Formula  Symmetry  Case  Functional  Remark  Result
gaseous FeOBr2  -  name: dibromooxoiron  r2SCAN-D4//ωB97X-D3(BJ)  -  E(triplet) − E(quintet) 0.11 eV
anatase TiO2:In,Sb (4 In and 4 Sb at Ti sites, 8-formula-unit cell)  -  minimum-energy configuration among those examined, no residual stress, sp. gr. I-4m2  DFT (LDA)  not checked against measurements  calculated bandgap 1.3 eV
AlN  -  nitrogen-on-aluminum antisite defect, charge +1, spin 1/2, about Cs symmetry, nucleus: Al with 4 N at 1.86 to 2.09 Å, 3.09 Å from the atom with the most spin, mean of 2 alike  DFT-HSE06  the isotropic part lacks core polarization  smallest-magnitude principal value of the ²⁷Al hyperfine tensor 2.06 MHz; ²⁷Al principal hyperfine constant A_ii (middle in magnitude) 2.28 MHz; largest-magnitude principal component of A(²⁷Al) 5.12 MHz
Ge  Fd-3m, No. 227  Cu interstitial at the perfect screw (0°) dislocation, Burgers vector 1/2⟨110⟩, line along ⟨110⟩, core structure: glide set, reconstructed with a double period, one defect per 16.1 Å of line  DFT-r2SCAN  this method missed its lab check in Si; the clean core has a lower form, which was corrected for; the clean dislocation would itself be charged  defect–dislocation interaction energy at defect charge q = +1, with attraction counted as positive 0.60 eV